Calculated properties

We ran r²SCAN+rVV10//rev-vdW-DF2 on H transfer from adsorbed CpH to the Si-terminated NiSi$_{2}$(111) surface to leave adsorbed Cp (remark: not checked against measurements) and found that its ΔE$_{rxn}$ (species adsorbed separately) is 0.34 eV.